DFT results

With HSE06, we obtain for CdPb₃S₃Se (Pmmm, no. 47) (remark: without LO-TO splitting) an ω_max(Γ) of 205 cm⁻¹.